## Li2PbMnI6 (R3)
r2SCAN+U+rVV10 results
electron density of states mass: 4.2 m_e
effective density of conduction states at 300 K: 2.2e+20 per cm³
distance to the next conduction band of its spin: 0.11 eV
hole mass: 1.9 m_e
hole density of states mass: 4.2 m_e
effective density of valence states at 300 K: 2.2e+20 per cm³